DFT results

r2SCAN+rVV10 gives cobalt substituting for osmium in rhombohedral OsLi4H6 [No. 167] (1 out of 4) a substitution energy of 1.19 eV. DFT-PBEsol predicts that the (100) surface of FeNi5Ga2 [I4/mmm] (5.5 Å film) has an E_vac − EF of 4.73 eV. DFT-r2SCAN gives strontium substituting for scandium in AlB2-type ScB2 (1 out of 8) a cell length a of 3.175 Å, a unit-cell edge length c of 3.628 Å, an average distance from the impurity site to the 12 nearest atoms of 2.667 Å and a lattice volume change on a per-atom basis of 5.060 %. mBEEF predicts that tetragonal Pt3Ni5Si4 [No. 121] has a calculated band-gap energy of 0.00 eV.